## WS2, sheet, +2% biaxial strain in its plane
PBE results
energy relative to the unstrained structure: 12.11 meV/atom
average in-plane stress σ2D (+ tensile, − compressive): 3.268 N/m

## TiCrC2 in R-3m, no. 166, (11-20)-plane biaxial strain: +1.6%, cell clamped out of plane
SevenNet-l3i5 (machine-learned potential) results
energy relative to the unstrained structure: 8.129 meV/atom
average in-plane stress (σxx + σyy)/2 (tensile > 0): 8.508 GPa

## ScPO4 in I-4, +2.4% biaxial strain in the (001) plane, other dimensions held
PET-OMAD-S (machine-learned potential) results
energy relative to the unstrained structure: 13.72 meV/atom
average in-plane stress (σxx + σyy)/2 (tensile > 0): 4.066 GPa

## cubic perovskite BaMoO3 in Pm-3m, no. 221, (110) plane strained biaxially by -2%
MACE-MPA-0 (machine-learned potential) results
energy relative to the unstrained structure: 7.905 meV/atom
average in-plane stress (σxx + σyy)/2 (tensile > 0): -4.572 GPa

## Zr5CN4 in R-3m, no. 166, (10-10) plane strained biaxially by +0.8%
PET-OMat-S (machine-learned potential) results
energy relative to the unstrained structure: 2.128 meV/atom
average in-plane stress (σxx + σyy)/2 (tensile > 0): 3.429 GPa

## Pt2NiGe2 in Amm2, no. 38, -0.5% axial strain in the [100] direction
MACE-MPA-0 (machine-learned potential) results
energy relative to the unstrained structure: 0.171 meV/atom
tension-positive uniaxial stress: -0.717 GPa

## SnSiGe in Cm, -0.8% biaxial strain in the (100) plane
SevenNet-l3i5 (machine-learned potential) results
energy relative to the unstrained structure: 0.976 meV/atom
average in-plane stress (σxx + σyy)/2 (tensile > 0): -0.771 GPa

## Sr3Au2 in R-3, no. 148, sheared by +1.12% between the [0001] and [11-20] axes
PET-OMat-S (machine-learned potential) results
energy relative to the unstrained structure: 0.146 meV/atom
shear stress: 0.124 GPa

## SiC in P3m1, -1.5% biaxial strain in the (0001) plane
PBE results
energy relative to the unstrained structure: 8.930 meV/atom
average in-plane stress (σxx + σyy)/2 (tensile > 0): -9.267 GPa

## ordered Hf0.5Zr0.5O2 in Cmmm, no. 65, +3% axial strain in the [100] direction
PBEsol results
energy relative to the unstrained structure: 12.60 meV/atom
tension-positive uniaxial stress: 10.84 GPa

## EuTiO3 in I4/mcm, +2.4% biaxial strain in the (001) plane
MACE-MPA-0 (machine-learned potential) results
energy relative to the unstrained structure: 12.15 meV/atom
average in-plane stress (σxx + σyy)/2 (tensile > 0): 6.430 GPa

## Zr3N2O3 in Cmcm, no. 63, (001) plane strained biaxially by +1.2%
PBE results
energy relative to the unstrained structure: 4.247 meV/atom
average in-plane stress (σxx + σyy)/2 (tensile > 0): 4.061 GPa